[rVV10] ordered MoS0.5SeTe0.5 (space group Cm) (remark: without LO-TO splitting): highest-frequency Γ mode without LO–TO splitting = 374 cm-1
[PBEsol] ordered Ta2W0.5Mo2.5 (space group P4/mmm) (remark: without LO-TO splitting): highest-frequency Γ mode without LO–TO splitting = 258 cm-1